DFT results

r2SCAN+rVV10 predicts that Ru(EtCp)2 adsorbed on hydroxylated monoclinic HfO2(-111), with 2.3 terminal OH, 2.3 bridging OH and 2.3 H2O per nm² (coverage 0.76 per nm², intact) has a net Bader charge on the adsorbate of 0.02 e and a vacuum level shift on adsorption of -0.26 eV.